Simulation summary

GdTaO$_{4}$(010)/InS(100) junction | r2SCAN+rVV10 with HSE06 band edges (remark: 4f levels left out) | band offset VBM(GdTaO$_{4}$) − VBM(InS) -2.27 eV | band offset CBM(GdTaO$_{4}$) − CBM(InS) 1.44 eV
TlBiS$_{2}$(10$\bar{1}$4)/InP(100) junction, coincidence cell 4 | r2SCAN+rVV10 with HSE06 band edges | band offset VBM(TlBiS$_{2}$) − VBM(InP) 0.0843 eV | band offset CBM(TlBiS$_{2}$) − CBM(InP) -0.901 eV
ThOSe(001)/La$_{2}$O$_{2}$S(0001) junction, coincidence cell 2 | r2SCAN+rVV10 with HSE06 band edges | band offset VBM(ThOSe) − VBM(La$_{2}$O$_{2}$S) -0.433 eV | band offset CBM(ThOSe) − CBM(La$_{2}$O$_{2}$S) -3.21 eV
OsSi(110)/ZnSe(110) junction | r2SCAN+rVV10 with HSE06 band edges | band offset VBM(OsSi) − VBM(ZnSe) 1.76 eV | band offset CBM(OsSi) − CBM(ZnSe) 0.212 eV
Pnma GeSe(100) on P-3m1 SrMg2N2(10-11) | r2SCAN+rVV10 with HSE06 band edges | band offset VBM(GeSe) − VBM(SrMg$_{2}$N$_{2}$) -0.416 eV | band offset CBM(GeSe) − CBM(SrMg$_{2}$N$_{2}$) -2.03 eV
KNdS$_{2}$(10$\bar{1}$1)/SnO$_{2}$(100) junction | r2SCAN+rVV10 with HSE06 band edges (remark: 4f levels left out) | band offset VBM(KNdS$_{2}$) − VBM(SnO$_{2}$) 2.07 eV | band offset CBM(KNdS$_{2}$) − CBM(SnO$_{2}$) 2.29 eV
OsAs$_{2}$(101)/TiO$_{2}$(110) (P4$_{2}$/mnm) junction | r2SCAN+rVV10 with HSE06 band edges | band offset VBM(OsAs$_{2}$) − VBM(TiO$_{2}$) 2.71 eV | band offset CBM(OsAs$_{2}$) − CBM(TiO$_{2}$) 0.590 eV
AlGa$_{3}$N$_{4}$(010) [wurtzite (11-20)]/AlGaN$_{2}$(100) [wurtzite (11-20)] junction | r2SCAN+rVV10 with HSE06 band edges | band offset VBM(AlGa$_{3}$N$_{4}$) − VBM(AlGaN$_{2}$) 0.272 eV | band offset CBM(AlGa$_{3}$N$_{4}$) − CBM(AlGaN$_{2}$) -0.384 eV